First-principles data

Mo2W2S5Se3 (P3m1)
functional: GFN1-xTB (tight binding)
remark: doubtful: it relaxed to a cell whose proportions differ from the given one's by over 8%
lowest optical phonon at the zone centre (negative if imaginary): 14.46 cm⁻¹